Computed values

Y2NiGa7 (space group P4mm) by DFT (r2SCAN) → calculated bandgap energy 0.0 eV
C10H24CoN2O16S2 (space group P-1) by hybrid DFT (HSE06) → calculated bandgap energy 4.3 eV
In3OCl7 (space group P3m1) by r²SCAN+rVV10 → calculated bandgap energy 3.4 eV
Ba2Ni3F10 (space group C2/m) by hybrid DFT (HSE06) → calculated bandgap energy 6.1 eV